DFT results

Task: estimate the transition-state theory on optB88-vdW//r²SCAN+rVV10 result for the reaction O-H* + Zr(NMe2)4 → O-Zr(NMe2)3* + HNMe2 (Zr(NMe2)4 = tetrakis(dimethylamido)zirconium) on amorphous Al2O3 surface bearing 7.2 OH groups per nm² (1.11 nm² slab cell, gas phase at 10 Pa) (remark: r2SCAN+rVV10 missed its lab check on sticking probabilities; crowded by its periodic images; one patch of a glass that a learned potential made; the slab has a lower form).
Answer: log10 of the reverse rate constant in s⁻¹ at 250 °C 4.9 and lg of the reactive collision probability at the surface at 250 °C 0.0

Q: What does transition-state theory on rev-vdW-DF2//r²SCAN+rVV10 give for MoCl5 adsorbed on a full inhibitor layer of butanal (bound by butanal → C4H7O* + ½ H2; 5.9 per nm²) on pristine Mo(110) (1.54 nm² slab cell, gas phase at 10 Pa) (remark: not checked against measurements; each molecule is taken to wait as the bound ion; it binds more strongly between the inhibitors; the adsorbed precursor is ionized, so this holds only at about one per cell; with estimated vibrations)?
A: The log10(equilibrium coverage) of the molecularly adsorbed species at 400 °C, as a fraction of sites and with reactions neglected is -3.9.

Task: estimate the ωB97X-D3(BJ) result for gaseous CF2I⁻ (singlet, anion of: difluoroiodomethyl radical).
Answer: E_ZPE 0.205 eV

Q: What does binary-encounter-Bethe (BEB) theory on Hartree-Fock orbitals with an ωB97M-V threshold give for gaseous MgH(iPr) (name: hydrido(isopropyl)magnesium) (remark: not checked against measurements)?
A: The ⟨σ_ion v⟩ for Maxwellian electrons at kT_e = 2 eV is 6e-16 m³/s, the ⟨σ_ion v⟩ for Maxwellian electrons at kT_e = 3 eV is 3.9e-15 m³/s, the ⟨σ_ion v⟩ for Maxwellian electrons at kT_e = 5 eV is 2.1e-14 m³/s and the ⟨σ_ion v⟩ for Maxwellian electrons at kT_e = 10 eV is 9.7e-14 m³/s.

Task: estimate the hybrid DFT (HSE06) result for Si-site Tc in zinc-blende Si0.5Ge0.5 (atomically ordered alloy, net magnetization 1 μB/cell (q = 0), 0 μB/cell (q = -1)) (remark: such barriers missed their lab check, and real ones can be far lower).
Answer: classical e⁻ capture barrier (CCD curve crossing, q_initial = 0) 1.39 eV, Marcus barrier for conduction-band electron capture by the 0 charge state 1.61 eV and Marcus activation energy for hole capture by the defect in charge state -1 0.61 eV

Task: estimate the r²SCAN+rVV10 on rev-vdW-DF2 geometries result for 1H-TaS2 monolayer, free-standing, with one top-side S point vacancy and one Cs atom (remark: this method missed its lab check; noisy, as this method makes the sheet falsely magnetic).
Answer: ΔETS for atom permeation, referenced to the gas-phase atom 5.16 eV and transition-state energy of through-layer migration, adatom on the pristine layer as reference 8.88 eV

Task: estimate the r²SCAN+rVV10 result for the reaction Hf(NMe2)4 → C8H23HfN4* + H* (by C-H scission; Hf(NMe2)4 = tetrakis(dimethylamido)hafnium) at a full inhibitor layer of CF3COOH (bound by CF3COOH → C2O2F3* + ½ H2; 6.3 per nm²), less one molecule per cell, on pristine Ru(0001) (1.57 nm² of surface per supercell).
Answer: interatomic distance between the reacting carbon and hydrogen atoms at the transition state 1.63 Å, interatomic distance between the reacting hydrogen and ruthenium atoms at the transition state 1.77 Å and interatomic distance between the reacting carbon and ruthenium atoms at the transition state 2.94 Å

Task: estimate the r²SCAN+rVV10 result for Sr-doped monoclinic HfO2 (P21/c) with Sr on 6.25% of cation sites and charge-compensating vacancies on 3.12% of O sites (Hf30Sr2O62 SQS supercell, one configuration, matched to the polar phase's (111) plane at +2% biaxial strain, own lowest-energy orientation).
Answer: average Z*_Born(Sr) 2.64 e, average Z*_Born(Hf) 5.10 e and average Z*_Born(O) -2.55 e

Q: What does LAK with a full core hole on r²SCAN geometries give for an O atom (of a hydroxyl; neighbours Ga at 1.91 Å (which has 5 O), In at 2.23 Å (6 O), Zn at 2.24 Å (6 O); H at 0.994 Å; 0.99 Å from the defect) at interstitial H (charge +1; as a hydroxyl; nearest metals Ga at 2.3 Å, Zn at 2.5 Å, In at 2.6 Å, In at 2.9 Å and Ga at 2.9 Å) in amorphous In-Ga-Zn-O (In:Ga:Zn = 1:3:6) (broadening = 1 eV, energy calibrated to expt. ZnO peak) (remark: not checked against measurements; a learned potential made the glass)?
A: The O K-edge absorption intensity at the top of peak 1 of 2 (as a cross section) is 1.07 Mb and the O K-edge absorption cross section at the 2nd of 2 peaks is 1.34 Mb.

Task: estimate the HSE06 ΔSCF on r²SCAN+rVV10 geometries result for a C atom (bonded to 3 H and Al; one of 2 alike) of intact adsorbed AlMe2Cl on MgO(100) (clean surface) (0.71 nm⁻² coverage) (remark: its lab check passed, but had no case like this).
Answer: EB(C 1s) (adsorbate-free surface E_vac = 0, calibrated to one experimental line) 287.87 eV

Q: What does r²SCAN+rVV10 give for the reaction Hf(NMe2)4 → C8H23HfN4* + H* (by C-H scission; Hf(NMe2)4 = tetrakis(dimethylamido)hafnium) at a full inhibitor layer of ethanol (bound by EtOH → C2H5O* + ½ H2; 4.7 per nm²), less one molecule per cell, on pristine Cu(111) (1.48 nm² of surface per supercell) (remark: not checked against measurements; from a constrained structure, not a true saddle; the inhibitors move aside, over an unknown barrier)?
A: The ETS relative to the separated reactants is 0.35 eV and the transition-state energy relative to the adsorbed state is 1.34 eV.

Task: estimate the LAK on r²SCAN geometries result for an O atom (bonded to 4 In; to 4 In and 1 Zn without the defect; 2.67 Å from the defect) at an O vacancy (charge 0; the missing O was bonded to 2 In and 1 Ga; nearest metals Ga at 1.6 Å, In at 1.8 Å, In at 2.4 Å, Ga at 3.3 Å and Zn at 3.4 Å) in amorphous InGaZnO4 generated with a cooling rate of 3 K/ps (remark: such values missed their lab check; a learned potential made the glass).
Answer: C_Q (e²qQ/h) of ¹⁷O -2.63 MHz